Within r²SCAN+rVV10, the La₃AlS₆(110) surface (Cmc2₁) is found to have an ionisation energy of 5.15 eV.

Bi₁₂HfO₂₀ (I23) was studied in r²SCANh, where its theoretical Eg (direct) equals 3.92 eV, its theoretical Eg^SOC equals 3.18 eV, its mass density equals 9.29 g cm⁻³ and its formation energy with respect to competing phases equals 28 meV per atom.